First-principles data

PBEsol (partly with r2SCAN force constants) + T-matrix and Boltzmann transport gives a Sc atom occupying a C lattice site in 3C-silicon carbide (charge +3, Sc relaxed off the site, like an interstitial beside a vacancy, no free-carrier scattering, 1e20 defects/cm³) (remark: the same calculation in r2SCAN missed its lab check on dopants that give free carriers; from a small supercell, whose images affect the defect strongly) a κL (300 K, defect mass perturbation only) of 298 W/m-K.